DFT results

Formula  Case  Theory  Remark  Base-10 logarithm of the reaction probability per incident gas molecule at 300 °C, if not blocked by the layer
the reaction NH3* → NH2* + H* on Ru(0001) precovered with 1.9 (MeCp) per nm²  1.59 nm² cell  harmonic transition-state theory on RPBE//rev-vdW-DF2  any barrier to entering the layer is left out  -9.0
step CH₃CH(CH₃)OH* → CH₃CH(CH₂)OH* + H* on hfac-precovered Rh(111) (1.3 hfac/nm²)  1.57 nm² cell, hfac: hexafluoroacetylacetonate  harmonic transition-state theory on optB88-vdW//rev-vdW-DF2  the same calculation in rev-vdW-DF2 missed its lab check on clean surfaces' barriers; any barrier to entering the layer is left out; may be too fast, as any rise to the separated fragments isn't counted  0.0